Calculated properties

* Al₂O₃(11̄02) (α phase, hydroxylated, terminal OH: 4.1 nm⁻², bridging OH: 4.1 nm⁻²), surface O atom (bonded to 3 Al, and to Hf of the adsorbate; 1.3 Å below the adsorbate-free surface's top heavy atom) beside intact adsorbed HfCl4, surface coverage 0.82 nm⁻²: r2SCAN ΔSCF on r2SCAN+rVV10 geometries (remark: its lab check passed, but had no case like this; a bond of the surface opens) EB(O 1s) (adsorbate-free surface E_vac = 0, calibrated to one experimental line) 535.26 eV, EB(O 1s) − EB(substrate O 1s) -0.56 eV, initial-state component of the O 1s binding energy shift with respect to the substrate line -0.25 eV, ΔBE_final(O 1s) vs. substrate peak -0.31 eV
* fluorinated bixbyite Y₂O₃(111) surface (3.1 bridging F/nm²), O atom (in C5HF6O2; bonded to C, and to Y of the surface; one of 2 alike) of reacted hexafluoroacetylacetone (enol) (split into C5HF6O2 (on Y) and H (on O)), surface coverage 0.52 nm⁻²: HSE06 ΔSCF on r2SCAN+rVV10 geometries (remark: its lab check passed, but had no case like this; other products may be lower; less sure, as electrons probably drifted into a level that the hole pulls down) EB(O 1s) (adsorbate-free surface E_vac = 0, calibrated to one experimental line) 537.02 eV, EB(O 1s) − EB(substrate O 1s) 3.10 eV
* hydroxylated rutile SnO2(110), with 4.7 terminal OH and 4.7 bridging OH per nm², surface O atom (bonded to H and Sn, and to Al of the adsorbate; donating an H bond to O; 0.1 Å above the adsorbate-free surface's top heavy atom) beside the adsorbed product of the step O-H* + AlMe3 → O-AlMe2* + CH4, coverage 0.78 per nm²: HSE06 ΔSCF on r2SCAN+rVV10 geometries (remark: its lab check passed, but had no case like this; the product may have lower forms) EB(O 1s) (adsorbate-free surface E_vac = 0, calibrated to one experimental line) 537.50 eV, EB(O 1s) − EB(substrate O 1s) 1.47 eV
* clean TiN(100) surface, O atom (in C4H10AlO; bonded to C and Al, and to Ti of the surface) of the adsorbed product of the step AlMe2(OiPr) → AlMe(OiPr)* + Me*, surface coverage 0.86 nm⁻²: r2SCAN ΔSCF on r2SCAN+rVV10 geometries (remark: its lab check passed, but had no case like this; the program warned about the relaxation's electronic state; the product may have lower forms; the hole is probably overscreened in this small cell) O 1s core-level binding energy relative to EF (calibrated against one experimental peak) 532.52 eV
* α-cristobalite SiO2(101) with 4.9 single silanols per nm², surface O atom (bonded to H and Si, and to Zn of the adsorbate; donating an H bond to O; level with the adsorbate-free surface's top heavy atom) beside the adsorbed product of the step O-ZnMe* + O3 → O-Zn(OOOMe)* (earlier: ZnMe2 binds at O-H and loses Me as CH4), coverage 0.61 per nm²: PBEsol ΔSCF on r2SCAN+rVV10 geometries (remark: its lab check passed, but had no case like this; the product may have lower forms) EB(O 1s) (adsorbate-free surface E_vac = 0, calibrated to one experimental line) 539.30 eV, EB(O 1s) − EB(substrate O 1s) 1.36 eV
* bare Si(100) slab with p(2×2) dimer buckling, O atom (bonded to Mo, and to Si of the surface; O-Mo 1.89 Å, O-surface Si 1.68 Å) of intact adsorbed MoO2Cl2, surface coverage 0.85 nm⁻²: HSE06 ΔSCF on r2SCAN+rVV10 geometries (remark: its lab check passed, but had no case like this; at best metastable, as a reacted form is lower; less sure, as electrons probably drifted into a level that the hole pulls down) EB(O 1s) (adsorbate-free surface E_vac = 0, calibrated to one experimental line) 536.20 eV
* clean β-Ga₂O₃(010) surface, surface O atom (bonded to 2 Ga, and to Hf of the adsorbate; 0.1 Å below the adsorbate-free surface's top heavy atom; one of 2 alike) beside intact adsorbed Hf(NMe2)4, surface coverage 0.73 nm⁻²: HSE06 ΔSCF on r2SCAN+rVV10 geometries (remark: its lab check passed, but had no case like this; the surface is metastable, as it has a lower form; partly dissociated, with a bond stretched by over 18%; a bond of the surface opens) EB(O 1s) (adsorbate-free surface E_vac = 0, calibrated to one experimental line) 536.30 eV, EB(O 1s) − EB(substrate O 1s) 0.01 eV
* bare (001) surface of monoclinic HfO₂, surface O atom (bonded to 2 Hf; level with the adsorbate-free surface's top heavy atom) beside intact adsorbed iPrOH, surface coverage 0.95 nm⁻²: r2SCAN ΔSCF on r2SCAN+rVV10 geometries (remark: its lab check passed, but had no case like this; the surface is metastable, as it has a lower form; at best metastable, as a reacted form is lower; a bond of the surface opens) EB(O 1s) (adsorbate-free surface E_vac = 0, calibrated to one experimental line) 534.98 eV, EB(O 1s) − EB(substrate O 1s) -1.07 eV, initial-state component of the O 1s binding energy shift with respect to the substrate line -1.09 eV, ΔBE_final(O 1s) vs. substrate peak 0.02 eV
* a-InGaZnO₄ (6.9 OH/nm²), surface O atom (bonded to H and Ga, and to W of the adsorbate; donating an H bond to O; 1.4 Å below the adsorbate-free surface's top heavy atom) beside the adsorbed product of the step O-W(NtBu)2(NMe2)* + H2O → O-W(NtBu)2(OH)* + HNMe2 (earlier: W(NtBu)2(NMe2)2 binds at O-H and loses NMe2 as HNMe2), surface coverage 0.86 nm⁻²: r2SCAN ΔSCF on r2SCAN+rVV10 geometries (remark: its lab check passed, but had no case like this; one small patch, and a learned potential made the glass; the surface is metastable, as it has a lower form; the product may have lower forms) EB(O 1s) (adsorbate-free surface E_vac = 0, calibrated to one experimental line) 535.85 eV, EB(O 1s) − EB(substrate O 1s) 1.30 eV, initial-state component of the O 1s binding energy shift with respect to the substrate line 0.33 eV, ΔBE_final(O 1s) vs. substrate peak 0.97 eV
* La₂O₃(0001) (hexagonal, hydroxylated, 10.0 OH/nm²), surface O atom (bonded to H and 2 La; accepting an H bond from O; level with the adsorbate-free surface's top heavy atom) beside the adsorbed product of the step O-H* + O-AlEt2* → (O)2AlEt* + C2H6 (earlier: AlEt3 monomer binds at O-H and loses Et as C2H6), surface coverage 0.83 nm⁻²: r2SCAN ΔSCF on r2SCAN+rVV10 geometries (remark: its lab check passed, but had no case like this; one of several forms of this termination; the surface is metastable, as it has a lower form; the product may have lower forms; a little less sure, as it converged slowly) EB(O 1s) (adsorbate-free surface E_vac = 0, calibrated to one experimental line) 534.26 eV
* W(110)-(2×1)-O (θ = 1/2, 3-fold hollow sites), surface O atom (bonded to 3 W, and to Ti of the adsorbate; 0.1 Å above the adsorbate-free surface's top heavy atom; one of 2 alike) beside the adsorbed product of the step Ti(NMe2)4 → Ti(NMe2)3* + NMe2*, surface coverage 0.88 nm⁻²: RPBE ΔSCF on r2SCAN+rVV10 geometries (remark: its lab check passed, but had no case like this; the product may have lower forms) O 1s core-level binding energy relative to EF (calibrated against one experimental peak) 531.07 eV
* bare monoclinic ZrO2(-111), O atom (in C3H5O2; bonded to C, and to Zr of the surface; one of 2 alike) of reacted EtCOOH (split into C3H5O2 (on Zr) and H (on O)), coverage 0.75 per nm²: HSE06 ΔSCF on r2SCAN+rVV10 geometries (remark: its lab check passed, but had no case like this; other products may be lower) EB(O 1s) (adsorbate-free surface E_vac = 0, calibrated to one experimental line) 536.91 eV, EB(O 1s) − EB(substrate O 1s) 1.73 eV